First-principles data

bare (-111) surface of monoclinic ZrO2, surface Zr atom (bonded to 6 O, and to Cl of the adsorbate; 1.3 Å below the adsorbate-free surface's top heavy atom; one of 2 alike) beside intact adsorbed BCl3, adsorbed at a surface density of 0.75 × 10¹⁴ per cm² / PBEsol ΔSCF on r2SCAN+rVV10 geometries (remark: its lab check passed, but had no case like this; its calibration, in a metal, may not carry over; less sure for a transition metal in a compound) / Zr 3d5/2 BE (vs. E_vac of the adsorbate-free surface, one-point calibration to experiment): 186.47 eV